DFT results

reaction [ReO3F(H2O)2] (distorted octahedral, S = 0) → [ReO3F(H2O)] (trigonal bipyramidal, S = 0) in water, H₂O(l) used to balance the equation
functional: ωB97M-V/SMD//B3LYP-D4 with no outer waters
remark: not checked against measurements
standard Gibbs energy change at 25 °C: 7.5 kJ/mol

aqueous conversion of [MoO2(C6H4NO2)(OH)(H2O)] (distorted octahedral, singlet, ligand bound by 1 carboxyl O and 1 ring N) to [MoO2(C6H4NO2)(OH)] (trigonal bipyramidal, singlet, ligand bound by 1 carboxyl O and 1 ring N), balanced by liquid water; ligand, in any protonation state: picolinate
functional: r²SCAN-D4/SMD//B3LYP-D4 with no outer waters
remark: not checked against measurements
standard Gibbs energy change at 25 °C: 12.1 kJ/mol

aqueous conversion of [TiO(C4H6O6)(H2O)4]²⁺ (distorted octahedral, singlet, ligand bound by 1 carboxyl O, protonated at alcohol O ×2 and carboxyl O ×2) to [TiO(C4H6O6)(H2O)3]²⁺ (octahedral, singlet, ligand bound by 1 alcohol OH and 1 carboxyl O, protonated at alcohol O, carboxyl O ×2 and coordinated alcohol O), balanced by liquid water; ligand, in any protonation state: L-tartrate
functional: ωB97M-V/SMD//B3LYP-D4 with no outer waters
remark: not checked against measurements
standard Gibbs energy change at 25 °C: -2.7 kJ/mol

aqueous conversion of [Bi(C6H5O7)(H2O)4] (capped trigonal prismatic, singlet, ligand bound by 1 alcohol O and 2 carboxyl O, protonated at carboxyl O) to [Bi(C6H5O7)(H2O)2] (square pyramidal, singlet, ligand bound by 1 alcohol O and 2 carboxyl O, protonated at carboxyl O), balanced by liquid water; ligand, in any protonation state: citrate
functional: ωB97M-V/SMD//B3LYP-D4 with 12 explicit outer waters and a learned potential's vibrations
remark: not checked against measurements; unsure by about 10 kJ/mol
standard Gibbs energy change at 25 °C: 6.0 kJ/mol

aqueous conversion of [Sb(C6H4O2)(OH)(H2O)] (seesaw, singlet, ligand bound by 2 phenolic O) to [Sb(C6H4O2)(OH)] (trigonal pyramidal, singlet, ligand bound by 2 phenolic O), balanced by liquid water; ligand, in any protonation state: catecholate
functional: ωB97M-V/SMD//B3LYP-D4 with no outer waters
remark: not checked against measurements
standard Gibbs energy change at 25 °C: -4.5 kJ/mol

aqueous conversion of [Sn(C2H3N3)(OH)(H2O)2]⁺ (distorted seesaw, singlet, ligand bound by 1 ring N, protonated at ring N) to [Sn(C2H3N3)(OH)(H2O)3]⁺ (square pyramidal, singlet, ligand bound by 1 ring N, protonated at ring N), balanced by liquid water; ligand, in any protonation state: 1,2,4-triazole
functional: LC-ωPBE-D3(BJ)/SMD//B3LYP-D4 with no outer waters
remark: not checked against measurements
standard Gibbs energy change at 25 °C: 14.8 kJ/mol

the aqueous conversion of [HfF(OH)2(H2O)4]⁺ (pentagonal bipyramidal, singlet) to [HfF(OH)2(H2O)5]⁺ (dodecahedral, singlet), balanced by liquid water
functional: ωB97M-V/SMD//B3LYP-D4 with no outer waters
remark: not checked against measurements
standard Gibbs energy change at 25 °C: 20.6 kJ/mol

aqueous conversion of [Ga(H2PO4)(OH)(H2O)4]⁺ (octahedral, singlet, ligand bound by 1 phosphoryl O, protonated at phosphoryl O ×2) to [Ga(H2PO4)(OH)(H2O)3]⁺ (trigonal bipyramidal, singlet, ligand bound by 1 phosphoryl O, protonated at phosphoryl O ×2), balanced by liquid water; ligand, in any protonation state: phosphate
functional: r²SCAN-D4/SMD//B3LYP-D4 with no outer waters
remark: not checked against measurements
standard Gibbs energy change at 25 °C: 24.4 kJ/mol

aqueous conversion of [TaO(C2HO4)(C2O4)(H2O)2] (pentagonal bipyramidal, singlet, ligand bound by 4 carboxyl O, protonated at carboxyl O) to [Ta(C2O4)2(OH)(H2O)] (octahedral, singlet, ligand bound by 4 carboxyl O), balanced by liquid water; ligand, in any protonation state: oxalate
functional: LC-ωPBE-D3(BJ)/SMD//B3LYP-D4 with no outer waters
remark: not checked against measurements
standard Gibbs energy change at 25 °C: -3.5 kJ/mol

the aqueous conversion of [Ag(H2O)5]⁺ (trigonal bipyramidal, singlet) to [Ag(H2O)2]⁺ (linear, singlet), balanced by liquid water
functional: LC-ωPBE-D3(BJ)/SMD//B3LYP-D4 with no outer waters
remark: not checked against measurements; a structure keeps a stray imaginary mode
standard Gibbs energy change at 25 °C: -12.3 kJ/mol

aqueous conversion of [Cu(C6H4N3)(H2O)4]⁺ (square pyramidal, doublet, ligand bound by 1 ring N) to [Cu(C6H4N3)(H2O)5]⁺ (octahedral, doublet, ligand bound by 1 ring N), balanced by liquid water; ligand, in any protonation state: benzotriazole
functional: LC-ωPBE-D3(BJ)/SMD//B3LYP-D4 with no outer waters
remark: not checked against measurements
standard Gibbs energy change at 25 °C: 6.8 kJ/mol

aqueous conversion of [Sr(SO4)(H2O)7] (dodecahedral, singlet, ligand bound by 1 sulfuryl O) to [Sr(SO4)(H2O)5] (pentagonal bipyramidal, singlet, ligand bound by 2 sulfuryl O), balanced by liquid water; ligand, in any protonation state: sulfate
functional: r²SCAN-D4/SMD//B3LYP-D4 with no outer waters
remark: not checked against measurements
standard Gibbs energy change at 25 °C: 6.0 kJ/mol

aqueous conversion of [Ag(C3H2O4)(H2O)2]⁻ (roughly seesaw, singlet, ligand bound by 2 carboxyl O) to [Ag(C3H2O4)(H2O)2]⁻ (T-shaped, singlet, ligand bound by 1 carboxyl O), ligand, in any protonation state: malonate
functional: ωB97M-V/SMD//B3LYP-D4 with no outer waters
remark: not checked against measurements
standard Gibbs energy change at 25 °C: 1.5 kJ/mol

aqueous conversion of [MoO2(C3H3O4)(OH)(H2O)] (distorted octahedral, singlet, ligand bound by 2 carboxyl O, protonated at carboxyl O) to [MoO2(C3H3O4)(OH)(H2O)] (octahedral, singlet, ligand bound by 2 carboxyl O, protonated at carboxyl O), ligand, in any protonation state: malonate
functional: LC-ωPBE-D3(BJ)/SMD//B3LYP-D4 with no outer waters
remark: not checked against measurements
standard Gibbs energy change at 25 °C: -2.1 kJ/mol

aqueous conversion of [Y(HPO4)(H2O)8]⁺ (capped square antiprismatic, singlet, ligand bound by 1 phosphoryl O, protonated at phosphoryl O) to [Y(HPO4)(H2O)6]⁺ (capped trigonal prismatic, singlet, ligand bound by 1 phosphoryl O, protonated at phosphoryl O), balanced by liquid water; ligand, in any protonation state: phosphate
functional: PBE0-D3(BJ)/SMD//B3LYP-D4 with no outer waters
remark: not checked against measurements
standard Gibbs energy change at 25 °C: -17.0 kJ/mol

aqueous conversion of [Sr(C2H4O7P2)(H2O)5]²⁻ (distorted square antiprismatic, singlet, ligand bound by 1 alcohol OH and 2 phosphoryl O, protonated at coordinated alcohol O) to [Sr(C2H4O7P2)(H2O)3]²⁻ (octahedral, singlet, ligand bound by 3 phosphoryl O, protonated at alcohol O), balanced by liquid water; ligand, in any protonation state: 1-hydroxyethane-1,1-diphosphonate
functional: LC-ωPBE-D3(BJ)/SMD//B3LYP-D4 with no outer waters
remark: not checked against measurements
standard Gibbs energy change at 25 °C: 5.1 kJ/mol

aqueous conversion of [Mn(HO2)3(H2O)3]⁻ (distorted octahedral, sextet, ligand bound by 2 O and 1 OH, protonated at O ×2 and coordinated O) to [Mn(HO2)3(H2O)2]⁻ (trigonal bipyramidal, sextet, ligand bound by 3 O, protonated at O ×3), balanced by liquid water; ligand, in any protonation state: peroxide
functional: r²SCAN-D4/SMD//B3LYP-D4 with no outer waters
remark: not checked against measurements
standard Gibbs energy change at 25 °C: -3.0 kJ/mol

the aqueous conversion of [ZnCl2(H2O)2] (tetrahedral, singlet) to [ZnCl2(H2O)3] (trigonal bipyramidal, singlet), balanced by liquid water
functional: LC-ωPBE-D3(BJ)/SMD//B3LYP-D4 with no outer waters
remark: not checked against measurements
standard Gibbs energy change at 25 °C: 8.9 kJ/mol

the aqueous conversion of [Fe(C3H3O4)(H2O)5]²⁺ (octahedral, sextet, ligand bound by 1 carboxyl O, protonated at carboxyl O) to [Fe(C3H3O4)(H2O)4]²⁺ (octahedral, sextet, ligand bound by 2 carboxyl O, protonated at carboxyl O), balanced by liquid water; ligand, in any protonation state: malonate
functional: ωB97M-V/SMD//B3LYP-D4 with 12 explicit outer waters and a learned potential's vibrations
remark: not checked against measurements; unsure by about 10 kJ/mol
standard Gibbs energy change at 25 °C: 6.0 kJ/mol

the aqueous conversion of [Ce(C2O4)(OH)(H2O)4] (distorted capped trigonal prismatic, doublet, ligand bound by 2 carboxyl O) to [Ce(C2O4)(OH)(H2O)3] (octahedral, doublet, ligand bound by 2 carboxyl O), balanced by liquid water; ligand, in any protonation state: oxalate
functional: LC-ωPBE-D3(BJ)/SMD//B3LYP-D4 with no outer waters
remark: not checked against measurements; a structure keeps a stray imaginary mode
standard Gibbs energy change at 25 °C: 6.5 kJ/mol

the aqueous conversion of [FeF2(OH)(H2O)3] (distorted octahedral, sextet) to [FeF2(OH)(H2O)] (tetrahedral, sextet), balanced by liquid water
functional: ωB97M-V/SMD//B3LYP-D4 with no outer waters
remark: not checked against measurements
standard Gibbs energy change at 25 °C: 11.7 kJ/mol

aqueous conversion of [Sn(HPO4)(H2O)3] (distorted seesaw, singlet, ligand bound by 1 phosphoryl O, protonated at phosphoryl O) to [Sn(HPO4)(H2O)2] (trigonal pyramidal, singlet, ligand bound by 1 phosphoryl O, protonated at phosphoryl O), balanced by liquid water; ligand, in any protonation state: phosphate
functional: LC-ωPBE-D3(BJ)/SMD//B3LYP-D4 with no outer waters
remark: not checked against measurements
standard Gibbs energy change at 25 °C: 3.7 kJ/mol

aqueous conversion of [Sc(HPO4)(H2O)5]⁺ (pentagonal bipyramidal, singlet, ligand bound by 2 phosphoryl O, protonated at phosphoryl O) to [Sc(H2PO4)(OH)(H2O)5]⁺ (capped trigonal prismatic, singlet, ligand bound by 1 phosphoryl O, protonated at phosphoryl O ×2), balanced by liquid water; ligand, in any protonation state: phosphate
functional: LC-ωPBE-D3(BJ)/SMD//B3LYP-D4 with no outer waters
remark: not checked against measurements
standard Gibbs energy change at 25 °C: 18.8 kJ/mol

aqueous conversion of [Ti(C2O4)(OH)(H2O)3]⁺ (distorted octahedral, singlet, ligand bound by 2 carboxyl O) to [Ti(C2O4)(OH)(H2O)4]⁺ (pentagonal bipyramidal, singlet, ligand bound by 2 carboxyl O), balanced by liquid water; ligand, in any protonation state: oxalate
functional: PBE0-D3(BJ)/SMD//B3LYP-D4 with no outer waters
remark: not checked against measurements
standard Gibbs energy change at 25 °C: 16.3 kJ/mol